Computed values

- PbTiS3 (P4mm): PBEsol elastic tensor component C44 10.13 GPa, isotropic Poisson ratio (VRH) 0.321, longitudinal wave velocity of the polycrystalline aggregate 3.171 km/s, transverse sound velocity v_t of the polycrystalline aggregate 1.630 km/s, Debye temperature from elastic wave velocities 191.4 K
- Cu (#225), pressurized to 4.5 GPa: PBEsol elastic tensor component C44 101.8 GPa, isotropic Poisson ratio (VRH) 0.345, longitudinal wave velocity of the polycrystalline aggregate 5.352 km/s, transverse sound velocity v_t of the polycrystalline aggregate 2.600 km/s, Debye temperature from elastic wave velocities 390.3 K; vs observed: Cu (Fm-3m) at ambient pressure: C44 75.4 GPa (single crystal, 298 K, adiabatic), longitudinal speed of sound 5.01 km/s (approximate), transverse speed of sound 2.27 km/s (298 K); Cu (fcc, Fm-3m) at ambient pressure: Poisson's ratio 0.34 (298 K), Debye temperature 310 K (approximate, temperature dependent)
- Nb2SiAs (#194): PET-OMAD-S (machine-learned potential) elastic tensor component C44 135.2 GPa, isotropic Poisson ratio (VRH) 0.292, longitudinal wave velocity of the polycrystalline aggregate 5.933 km/s, transverse sound velocity v_t of the polycrystalline aggregate 3.218 km/s, Debye temperature from elastic wave velocities 414.2 K
- InAl2P2As (#156): PET-MAD-S 1.6 (machine-learned potential) elastic tensor component C44 32.88 GPa, isotropic Poisson ratio (VRH) 0.276, Vickers hardness H_V from an empirical formula 5.555 GPa, longitudinal wave velocity of the polycrystalline aggregate 5.687 km/s, transverse sound velocity v_t of the polycrystalline aggregate 3.161 km/s, Debye temperature from elastic wave velocities 368.7 K